Task: estimate the r²SCAN result for MgRhCu4 in F-43m.
Answer: number of 4d electrons per rhodium atom in filled states 8.7, occupied Rh 4d band center relative to the Fermi level -1.82 eV, number of 3d electrons per copper atom in filled states 9.8 and occupied Cu 3d band center relative to the Fermi level -3.07 eV

Q: What does r²SCAN give for MgNbPd<sub>6</sub> in P4/mmm, #123?
A: The average volume per atom is 15.2 Å^3/atom.

Q: What does r²SCAN give for Zr<sub>5</sub>Pb<sub>3</sub>P in P6<sub>3</sub>/mcm, #193?
A: The ε<sub>2</sub>^inter(3 eV) is 14 and the ε<sub>2</sub>^inter(5 eV) is 13.

Q: What does r²SCAN give for ScHfZr<sub>4</sub>Ge<sub>4</sub> in P4/m, #83?
A: The bulk resistivity times mean free path along the axis where the product is largest is 26.6 ×10⁻¹⁶ Ω m² and the spin polarization of the current is 16 %.